First-principles data

HfF2I2 (space group #65); PBE+D3(BJ); longest F–X distance (X = first-shell neighbor): 2.071 Å
CuAgF4 (space group #14), +3.6% shear strain between [001] and [010]; PBE+D3(BJ) (remark: doubtful); longest F–X distance (X = first-shell neighbor): 1.869 Å
ordered Na0.5Li0.5FeF3 (space group #38), -0.5% uniaxial strain along [100]; PBEsol; longest F–X distance (X = first-shell neighbor): 2.269 Å; average transverse strain: 0.161 %
cotunnite-type lead(II) fluoride, +3.6% biaxial strain in the (001) plane; PBEsol (remark: doubtful); longest F–X distance (X = first-shell neighbor): 2.642 Å
KCrF3 (space group C2/m), -1.6% biaxial strain in the (001) plane; PBE; longest F–X distance (X = first-shell neighbor): 2.015 Å; strain along the (001) plane normal: 1.930 %
PdCuNa4F8 (space group #2), -1.2% biaxial strain in the (001) plane; r²SCAN; longest F–X distance (X = first-shell neighbor): 1.993 Å; strain along the (001) plane normal: 1.403 %
Li2MnF5 (space group C2/c), -1% uniaxial strain along [010]; PBEsol (remark: not the ground state); longest F–X distance (X = first-shell neighbor): 2.335 Å; average transverse strain: 0.413 %
monoclinic cupric fluoride (space group #14), -3% uniaxial strain along [001]; PBE (remark: not the ground state); longest F–X distance (X = first-shell neighbor): 1.943 Å
LiZnF3 (space group Cmcm); PBE; longest F–X distance (X = first-shell neighbor): 2.122 Å
Zn3Ge3P4F4 (space group #44), at 6 GPa; PBE (remark: doubtful); longest F–X distance (X = first-shell neighbor): 2.360 Å
Cd3F2Br2Cl2 (space group Fmmm); PBEsol; longest F–X distance (X = first-shell neighbor): 2.116 Å
Zr2CoNaF11 (space group #12), +2% uniaxial strain along [010]; PBEsol; longest F–X distance (X = first-shell neighbor): 2.506 Å; average transverse strain: -0.304 %
TlCsBrF2 (space group #44), -1% uniaxial strain along [001]; PBE; longest F–X distance (X = first-shell neighbor): 2.246 Å; average transverse strain: 0.303 %
CsCdF2I (space group Pmmm), +1% biaxial strain in the (001) plane; PBE; longest F–X distance (X = first-shell neighbor): 2.317 Å; strain along the (001) plane normal: -0.859 %
germanium difluoride (GeF2) (space group #19), -1.5% biaxial strain in the (100) plane; rev-vdW-DF2; longest F–X distance (X = first-shell neighbor): 1.921 Å; strain along the (100) plane normal: 2.956 %
CrCuBa2F8 (space group #69), +0.75% biaxial strain in the (100) plane; PBE; longest F–X distance (X = first-shell neighbor): 1.967 Å; strain along the (100) plane normal: -0.686 %
Re2N3F3 (space group C2), +0.75% uniaxial strain along [001]; PBEsol; longest F–X distance (X = first-shell neighbor): 2.074 Å; average transverse strain: -0.218 %
LiAgF4 (space group P21/c), at 5 GPa; PBEsol; longest F–X distance (X = first-shell neighbor): 2.001 Å; ΔV/V_0: -14.16 %
SbFeO2F2 (space group #15), -1% biaxial strain in the (100) plane; r²SCAN; longest F–X distance (X = first-shell neighbor): 1.978 Å; strain along the (100) plane normal: 0.310 %
chromium difluoride (CrF2) (space group #14), +2.25% uniaxial strain along [100]; r²SCAN; longest F–X distance (X = first-shell neighbor): 1.997 Å; average transverse strain: -0.766 %
FeCrNa2F6 (space group #12), -2% biaxial strain in the (001) plane; PBE; longest F–X distance (X = first-shell neighbor): 2.328 Å; strain along the (001) plane normal: 1.460 %
ordered Cd0.5Zn0.5F2 (space group #65), at 3 GPa; PBEsol; longest F–X distance (X = first-shell neighbor): 2.204 Å; ΔV/V_0: -2.816 %
Co3ZnF8 (space group P2/m), +1.5% uniaxial strain along [010]; PBE; longest F–X distance (X = first-shell neighbor): 2.100 Å; average transverse strain: -0.598 %
FeMg3F8 (space group #65); PBEsol; longest F–X distance (X = first-shell neighbor): 2.094 Å
SrF2 (space group Pnma); PBE; longest F–X distance (X = first-shell neighbor): 2.621 Å
Sr2CaF6 (space group Immm), at 5 GPa; PBEsol; longest F–X distance (X = first-shell neighbor): 2.934 Å; ΔV/V_0: -5.551 %
Y2La2N3F3 (space group #6), +0.8% uniaxial strain along [001]; PBE; longest F–X distance (X = first-shell neighbor): 3.154 Å; average transverse strain: -0.318 %
CoNaF4 (space group #65), -0.5% biaxial strain in the (001) plane; PBEsol; longest F–X distance (X = first-shell neighbor): 2.008 Å; strain along the (001) plane normal: 0.277 %
α-silver difluoride (space group #61), -1% uniaxial strain along [100]; r2SCAN+D3(BJ); longest F–X distance (X = first-shell neighbor): 2.092 Å; average transverse strain: 0.439 %
Ag5F3I2 (space group #71), at 1.5 GPa; PBE+D3(BJ); longest F–X distance (X = first-shell neighbor): 2.678 Å; ΔV/V_0: -2.664 %